DFT results

Compound, Space group, Case, Theory, Remark, Result, experiment
alpha-elemental boron, -, (112̄0) in-plane biaxial strain of +0.8%, optB88-vdW, -, hole mass (harmonic mean over directions) 0.303 m_e, "unstrained B (β-rhombohedral, R-3m): hole mass 1.8 m_e"
PdNbSe, "P2₁3, cubic", keeping the PdSbSe lattice, r2SCAN meta-GGA, -, density of states within about 0.4 eV of the Fermi level 1.059 states/eV per atom, -
MnFe₈Ni₃, "Pmmm, orthorhombic", at 5 gigapascals, HSE06 hybrid DFT, -, magnetic moment 2.52 μB/atom, -
iron trigallide, "P4₂/mnm, tetragonal", +1.5% uniaxial deformation along [100], r2SCAN meta-GGA, -, electron effective mass 0.98 m_e, -
Hf₃MoN₃, "R3m, rhombohedral", at 3 gigapascals, DFT (PBEsol), -, computed band gap 0.00 eV, -
Be₃Hg₂Zn₃S₈, "P3m1, trigonal", -, HSE06 hybrid DFT, -, computed band gap 2.16 eV, -
Sc₂GeO₅, "C2/c, monoclinic", "+2% [010] uniaxial strain, lateral dimensions fixed", WC, doubtful, hole mass (harmonic mean over directions) 2.734 m_e, -
Cu2CdSnSe3Te, Amm2, -, BEEF-vdW, -, computed band gap 0.00 eV, -